First-principles data

At the PET-MAD-S 1.6 (machine-learned potential) level, Na2LiInCl6 [R3] shows a C44 of 5.69 GPa, a maximum phonon frequency at Γ (simulation cell) of 283.5 1/cm, a ν_VRH of 0.269, a longitudinal wave velocity of the polycrystalline aggregate of 3.290 km s⁻¹, a S-wave velocity of the polycrystalline material of 1.851 km s⁻¹ and a Debye temperature from elastic constants of 209.3 K.
At the DFT (r2SCAN) level, zinc hafnium tin oxide (Zn4Hf3SnO12) [P-1] (remark: doubtful: the cell and its end members may not have kept one structure) shows a ZnHfO3–ZnSnO3 mixing energy (Pnma endmembers as reference) of 0.043 meV atom⁻¹.
According to HSEsol, Ru2CoNi2 [C2/m] (remark: doubtful: the cell isn't fully relaxed) has a magnetic moment per atom of 0.89 Bohr magnetons per atom.
According to DFT-PBEsol, ordered W0.5Mo0.5 [P42/mmc] has a room-temperature resistivity of 17.8 μΩ·cm.